DFT results

Q: What does r²SCAN+rVV10 give for the reaction Ge2H6(g) + Cl* → GeH3* + GeH3Cl(g) (exchange with a surface group; the two bonds swap partners) at a surface Si atom that is rebonded to a step on Cl-covered Si(001)-2×1 with rebonded SB steps (4.73 nm² cell) (remark: not checked against measurements)?
A: The E_ads before reaction (negative = bound) is -0.33 eV and the reaction energy ΔE, separated reactants → separated products, at the most favorable site found is 0.11 eV.

Task: estimate the ωB97M-V//r²SCAN+rVV10 with a CCSD(T) cluster correction result for the reaction OH* + EtSH → SEt* + H2O (surface group's replacement) on amorphous SiO2 with 4.1 OH/nm² (1.45 nm² cell) (remark: not checked against measurements; one patch of a glass that a learned potential made).
Answer: E_ads before reaction (negative = bound) -0.74 eV, reaction energy ΔE, separated reactants → separated products 0.71 eV, product-complex energy relative to the separated reactants (products adsorbed, not yet desorbed) 0.32 eV and E_des of the gaseous product 0.40 eV

Task: estimate the HSE06-D3(BJ)//r²SCAN+rVV10 result for the ligand transfer F* + SiCl4 → Cl* + SiFCl3, which hands Cl to a top Al atom (originally bonded to 3 O and 3 F; already with 1 Cl in place of as many F) on fluorinated α-Al2O3(0001), θ(F) = 15.3 nm⁻² (1.37 nm² cell) (remark: not checked against measurements).
Answer: E_ads before reaction (negative = bound) -0.45 eV and ΔE (separated reactants → separated products, most stable surface structure found) 0.68 eV

Q: What does RPBE//r²SCAN+rVV10 give for the reaction GaCl3(g) → GaCl2* + Cl* (dissociative adsorption; GaCl2 goes to the N atom and Cl to the Ga atom) at two bonded surface atoms (bare Ga and bare N) on clean GaN(10-10) surface (1.32 nm² cell) (remark: not checked against measurements)?
A: The E_ads before reaction (negative = bound) is -1.78 eV.

Q: What does r²SCAN+rVV10 give for the reaction SiH3CH3(g) → SiH2CH3* + H* (dissociative adsorption) at the two atoms of one dimer (bare Si and bare Si) on clean Ge(001)-2x1, Si top layer (2.56 nm² cell) (remark: not checked against measurements)?
A: The E_ads before reaction (negative = bound) is -0.60 eV and the reaction energy relative to the separated reactants is -2.36 eV.

Q: What does HSE06-D3(BJ)//r²SCAN+rVV10 give for the reaction B2H6(g) → BH3* + BH3(g) (dissociative adsorption) at the two atoms of one dimer (bare Si and bare Si) on Si(001)-(2×1) with spectator H adatoms and a single C atom in the closest equivalent top-layer site without a direct bond to the reaction site (2.36 nm² cell) (remark: not checked against measurements)?
A: The E_ads before reaction (negative = bound) is -0.36 eV and the reaction energy ΔE, separated reactants → separated products is -0.11 eV.

Task: estimate the ωB97M-V//r²SCAN+rVV10 result for the reaction O-H* + AlCl3 → O-AlCl2* + HCl (first ligand exchange) on amorphous HfO2 with 6.7 OH per nm² (1.19 nm² cell) (remark: not checked against measurements; a more strongly bound state lies off this path; one patch of a glass that a learned potential made).
Answer: E_ads before reaction (negative = bound) -2.75 eV